DFT results

We ran DFT (PBEsol) on ZrTiAs [I4/mmm, No. 139] and found that its resistivity at 300 K is 20.8 μΩ cm.